First-principles data

alpha-cesium monoantimonide; diffusion Monte Carlo on cohesion (with LDA's fixed nodes, against r²SCAN); correction by diffusion Monte Carlo to the cohesive energy: 0.07 eV per atom
wurtzite magnesium selenide in P6₃mc; diffusion Monte Carlo on cohesion (with LDA's fixed nodes, against r²SCAN); correction by diffusion Monte Carlo to the cohesive energy: -0.02 eV per atom
Mg2SeS in R3m; diffusion Monte Carlo on cohesion (with LDA's fixed nodes, against r²SCAN); correction by diffusion Monte Carlo to the cohesive energy: -0.04 eV per atom
CaCl2 in Pbcn; diffusion Monte Carlo on cohesion (with LDA's fixed nodes, against r²SCAN); correction by diffusion Monte Carlo to the cohesive energy: -0.05 eV per atom
monoclinic Ca₂C₃ (calcium carbide) in C2/m; diffusion Monte Carlo on cohesion (with LDA's fixed nodes, against r²SCAN+rVV10); correction by diffusion Monte Carlo to the cohesive energy: -0.30 eV per atom
orthorhombic K₂LiSb (potassium lithium antimonide) in Cmcm; diffusion Monte Carlo on cohesion (with LDA's fixed nodes, against r²SCAN+rVV10); correction by diffusion Monte Carlo to the cohesive energy: -0.09 eV per atom
monoclinic SbSiSe in C2/m; diffusion Monte Carlo on cohesion (with LDA's fixed nodes, against r²SCAN+rVV10); correction by diffusion Monte Carlo to the cohesive energy: -0.15 eV per atom
Y3AlO6 in Cmc21; diffusion Monte Carlo on cohesion (with LDA's fixed nodes, against r²SCAN); correction by diffusion Monte Carlo to the cohesive energy: 0.08 eV per atom
MgZrN2 in I41/amd; diffusion Monte Carlo on cohesion (with LDA's fixed nodes, against r²SCAN); correction by diffusion Monte Carlo to the cohesive energy: 0.04 eV per atom
SrAlSiN3 in P21; diffusion Monte Carlo on cohesion (with LDA's fixed nodes, against r²SCAN); correction by diffusion Monte Carlo to the cohesive energy: -0.02 eV per atom
thortveitite-type scandium disilicate; diffusion Monte Carlo on cohesion (with LDA's fixed nodes, against r²SCAN); correction by diffusion Monte Carlo to the cohesive energy: 0.03 eV per atom
orpiment (arsenic(III) sulfide); diffusion Monte Carlo on cohesion (with LDA's fixed nodes, against r²SCAN+rVV10); correction by diffusion Monte Carlo to the cohesive energy: -0.13 eV per atom
monoclinic sodium aluminum sulfate (NaAl(SO₄)₂) in C2/m; diffusion Monte Carlo on cohesion (with LDA's fixed nodes, against r²SCAN+rVV10); correction by diffusion Monte Carlo to the cohesive energy: -0.17 eV per atom
Te2SeO7 in Pmn21; diffusion Monte Carlo on cohesion (with LDA's fixed nodes, against r²SCAN); correction by diffusion Monte Carlo to the cohesive energy: -0.17 eV per atom
trigonal potassium lithium sulfate; diffusion Monte Carlo on cohesion (with LDA's fixed nodes, against r²SCAN+rVV10); correction by diffusion Monte Carlo to the cohesive energy: -0.05 eV per atom
orthorhombic K₈Sb₂Se in Immm; diffusion Monte Carlo on cohesion (with LDA's fixed nodes, against r²SCAN); correction by diffusion Monte Carlo to the cohesive energy: 0.03 eV per atom
CaMg3Si4O12 in C2; diffusion Monte Carlo on cohesion (with LDA's fixed nodes, against r²SCAN); correction by diffusion Monte Carlo to the cohesive energy: 0.02 eV per atom
Ca3MgO4 in Cmmm; diffusion Monte Carlo on cohesion (with LDA's fixed nodes, against r²SCAN); correction by diffusion Monte Carlo to the cohesive energy: -0.11 eV per atom
rhombohedral BeLiAsO₄ in R3; diffusion Monte Carlo on cohesion (with LDA's fixed nodes, against r²SCAN); correction by diffusion Monte Carlo to the cohesive energy: 0.00 eV per atom
rhombohedral PN₅S₃F₂ in R3m; diffusion Monte Carlo on cohesion (with LDA's fixed nodes, against r²SCAN+rVV10); correction by diffusion Monte Carlo to the cohesive energy: -0.19 eV per atom
C6H14N4 in C2/c; diffusion Monte Carlo on cohesion (with LDA's fixed nodes, against r²SCAN+rVV10); correction by diffusion Monte Carlo to the cohesive energy: -0.03 eV per atom
monoclinic SrLiB₃S₆ in Cc; diffusion Monte Carlo on cohesion (with LDA's fixed nodes, against r²SCAN+rVV10); correction by diffusion Monte Carlo to the cohesive energy: -0.11 eV per atom
monoclinic Al₇BN₈ in Cm; diffusion Monte Carlo on cohesion (with LDA's fixed nodes, against r²SCAN); correction by diffusion Monte Carlo to the cohesive energy: 0.01 eV per atom
rhombohedral Mg₅Se₄S in R3̄m; diffusion Monte Carlo on cohesion (with LDA's fixed nodes, against r²SCAN); correction by diffusion Monte Carlo to the cohesive energy: -0.04 eV per atom
hexagonal Rb₂NaP (rubidium sodium phosphide) in P6₃/mmc; diffusion Monte Carlo on cohesion (with LDA's fixed nodes, against r²SCAN+rVV10); correction by diffusion Monte Carlo to the cohesive energy: -0.10 eV per atom
orthorhombic lithium cyanide (LiCN) in Pnma; diffusion Monte Carlo on cohesion (with LDA's fixed nodes, against r²SCAN); correction by diffusion Monte Carlo to the cohesive energy: 0.05 eV per atom
hexagonal RbScO₂ (rubidium scandium oxide) in P6₃/mmc; diffusion Monte Carlo on cohesion (with LDA's fixed nodes, against r²SCAN); correction by diffusion Monte Carlo to the cohesive energy: -0.02 eV per atom
Mg6Se5S in C2/m; diffusion Monte Carlo on cohesion (with LDA's fixed nodes, against r²SCAN+rVV10); correction by diffusion Monte Carlo to the cohesive energy: -0.18 eV per atom
hexagonal lithium chloride (LiCl) in P6₃mc; diffusion Monte Carlo on cohesion (with LDA's fixed nodes, against r²SCAN); correction by diffusion Monte Carlo to the cohesive energy: 0.09 eV per atom
Al2SbP in P-4m2; diffusion Monte Carlo on cohesion (with LDA's fixed nodes, against r²SCAN); correction by diffusion Monte Carlo to the cohesive energy: -0.04 eV per atom
MgSe2O5 in Pbcn; diffusion Monte Carlo on cohesion (with LDA's fixed nodes, against r²SCAN); correction by diffusion Monte Carlo to the cohesive energy: -0.17 eV per atom
Mg₃SiO₄F₂ norbergite; diffusion Monte Carlo on cohesion (with LDA's fixed nodes, against r²SCAN); correction by diffusion Monte Carlo to the cohesive energy: 0.00 eV per atom